{"formula": "orthorhombic O₅RuSr₂ (1 0 0)", "sg": "Pnma", "xc": "r²SCAN", "remark": "may be polar", "surface energy [J/m2]": 0.73}
{"formula": "tetragonal Ba₂Sb (0 0 1)", "sg": "I4/mmm", "xc": "r2SCAN+rVV10", "surface energy [J/m2]": 0.45}
{"formula": "MgBeAl4Si2N8", "sg": "P1", "case": "(010) surface", "xc": "r²SCAN", "surface energy [J/m2]": 1.89}
{"formula": "orthorhombic Cu₂K₃O₅ (1 0 0)", "sg": "Cmmm", "xc": "r2SCAN+U", "surface energy [J/m2]": 0.19}